First-principles data

Zn2PH (space group P-6m2, #187) by SevenNet-l3i5 (machine-learned potential) => lowest optical-branch frequency at the BZ center (negative for an imaginary mode) -862.6 cm⁻¹